First-principles data

Task: estimate the transition-state theory on optB88-vdW//r2SCAN+rVV10 result for bis(ethylcyclopentadienyl)ruthenium adsorbed on a full inhibitor layer of chlorotrimethylsilane (bound by SiMe3Cl → SiC3H8Cl* + ½ H2; 1.9 per nm²), less one molecule per cell, on Ru (0001), bare (surface cell area 1.57 nm²) (remark: not checked against measurements; the inhibitors move aside, over an unknown barrier; the reference layer relaxed to a lower form; with estimated vibrations).
Answer: kB T² d ln k_des/dT for molecular desorption at 250 °C 1.67 eV, log10 of the molecular desorption rate constant in s⁻¹ at 150 °C -1.4, log10 of the molecular desorption rate constant in s⁻¹ at 250 °C 2.4 and log10 of the molecular desorption rate constant in s⁻¹ at 350 °C 5.0

Task: estimate the transition-state theory on ωB97M-V//r2SCAN+rVV10 result for dicarbonyl(cyclopentadienyl)cobalt adsorbed on a-Al2O3 (7.2 OH/nm²) (surface cell area 1.11 nm²) (remark: not checked against measurements; includes a surface proton's move; one patch of a glass that a learned potential made; the slab has a lower form).
Answer: kB T² d ln k_des/dT for molecular desorption at 250 °C 0.77 eV, log10 of the molecular desorption rate constant in s⁻¹ at 150 °C 8.8, log10 of the molecular desorption rate constant in s⁻¹ at 250 °C 10.6, log10 of the molecular desorption rate constant in s⁻¹ at 350 °C 11.8 and log10 of the molecular desorption rate constant in s⁻¹ at 450 °C 12.6

Q: What does transition-state theory on ωB97M-V//r2SCAN+rVV10 give for bis(cyclopentadienyl)dihydridomolybdenum adsorbed on a full inhibitor layer of bis(dimethylamino)dimethylsilane (bound by SiMe2(NMe2)2 + H* → SiC4H12N* + C2H7N; 2.1 per nm²) on a-SiO2 (4.1 OH/nm²) (surface cell area 1.45 nm²) (remark: not checked against measurements; one patch of a glass that a learned potential made; the slab has a lower form; with estimated vibrations)?
A: The kB T² d ln k_des/dT for molecular desorption at 250 °C is 0.79 eV, the log10 of the molecular desorption rate constant in s⁻¹ at 150 °C is 7.6, the log10 of the molecular desorption rate constant in s⁻¹ at 250 °C is 9.4 and the log10 of the molecular desorption rate constant in s⁻¹ at 350 °C is 10.6.

Q: What does transition-state theory on HSE06-D3(BJ)//r2SCAN+rVV10 give for trichloro(cyclopentadienyl)hafnium adsorbed on a full inhibitor layer of acetic acid (bound by AcOH + NH2* → C2H3O2* + NH3; 4.3 per nm²) on amorphous Si3N4 with 4.3 NH2 and 4.3 NH per nm² (1.16 nm² cell) (remark: not checked against measurements; one patch of a glass that a learned potential made; the slab has a lower form; with estimated vibrations)?
A: The kB T² d ln k_des/dT for molecular desorption at 250 °C is 1.01 eV, the log10 of the molecular desorption rate constant in s⁻¹ at 150 °C is 8.7, the log10 of the molecular desorption rate constant in s⁻¹ at 250 °C is 11.0 and the log10 of the molecular desorption rate constant in s⁻¹ at 350 °C is 12.5.